First-principles data

We ran r²SCAN+rVV10//rev-vdW-DF2 on the reaction RhO2* → RhO* + O* on Rh(100) (remark: this method puts whole depositions too far uphill) and found that its reaction energy (each species adsorbed separately) is 0.13 eV.